GGA-PBEsol gives Lu3FeSb [Pm-3m] a Debye temperature from elastic wave velocities of 197.2 K.
GAM predicts that ScPtCoIn [F-43m] has a Debye temperature from elastic wave velocities of 332.6 K.
GGA-PBEsol gives ZnGeN2 [R-3m] a Debye temperature from elastic wave velocities of 584.2 K.
PET-OMat-S (machine-learned potential) gives InAl3P3Sb [Amm2] a Debye temperature from elastic wave velocities of 350.6 K.
GGA-PBEsol predicts that Sc2PbSnO6 [R3] has a Debye temperature from elastic wave velocities of 426.7 K.
GGA-PBEsol gives CuSc2O [R3m] a Debye temperature from elastic wave velocities of 417.4 K.
GGA-PBEsol gives Na2HgSiSSe3 [Cm] a Debye temperature from elastic wave velocities of 174.2 K.
GGA-PBEsol gives MgZn2P2 [P-3m1] a Debye temperature from elastic wave velocities of 410.1 K.
PET-OMat-S (machine-learned potential) predicts that MgNi2In [P63/mmc] has a Debye temperature from elastic wave velocities of 327.9 K.
WC predicts that ordered Zr0.25Ti0.75S2 [R-3m] has a Debye temperature from elastic wave velocities of 375.7 K.
PET-OMat-S+D3(BJ) (machine-learned potential) predicts that In2GaAlSb4 [I-4] has a Debye temperature from elastic wave velocities of 215.5 K.
LDA predicts that Sn3CGe2 [I-4m2] has a Debye temperature from elastic wave velocities of 306.8 K.